Computed values

Calculations on Os3 Pa1 Sc2 in P-3m1, trigonal with r²SCAN yield a 6d orbital population per Pa atom (occupied states) of 3.5, a band center ε_6d − E_F of occupied Pa states of -3.46 eV, a 5f orbital population per Pa atom (occupied states) of 1.7, a band center ε_5f − E_F of occupied Pa states of -2.08 eV, a 3d orbital population per Sc atom (occupied states) of 1.8 and a band center ε_3d − E_F of occupied Sc states of -2.57 eV.
Calculations on Ag1 Ni3 Si4 Y2 in P-4m2, tetragonal with r²SCAN yield a DOS(E_F) of 0.37 per eV per atom.